crystal & symmetry & method & result \\
\hline
tetragonal AlGaPt & P4/nmm, tetragonal & r2SCAN meta-GGA & K$_0$ 138 GPa; elastic shear modulus 32 GPa; modulus of elasticity in tension 90 GPa \\
zincblende MgSe & - & a learned potential, quasi-harmonic to first order, on a structure that the potential relaxed and DFT didn't & average linear thermal expansion coefficient at 300 K (machine-learning potential) 5.4 ppm/°C; linear thermal expansivity α averaged over 300–1000 K with a machine-learned force field 6.2 ppm/°C; mean Grüneisen constant at 300 K using a machine-learned force field 0.57; thermal pressure coefficient at 300 K from a machine-learning potential 0.83 MPa/K; α$_a$(300 K) from a machine-learned interatomic potential 5.4 ppm/°C; linear thermal expansion coefficient along the b axis at 300 K from a machine-learned potential 5.4 ppm/°C \\
triclinic MnNiLi$_2$O$_4$ & P1, triclinic & DFT (PBE) & density ρ 4.62 g/cm^3; decomposition energy (negative if stable) 82 meV per atom; E$_{coh}$ per atom 4.67 eV/atom \\
monoclinic Au$_2$AgI$_3$ & C2/m, monoclinic & r²SCAN+rVV10 & formation enthalpy -0.12 eV/atom \\